DFT results

rev-vdW-DF2 predicts that tetragonal CTe<sub>2</sub> (P4<sub>2</sub>/mnm) has a conduction-band effective mass of 0.59 m_0.